First-principles data

| Crystal | Space group | Theory | μ_Mn [μ_B] | μ_Zr [μ_B] |
|---|---|---|---|---|
| TlMnZrTe3 | Cmcm | r²SCAN+rVV10 | 4.07 | -0.33 |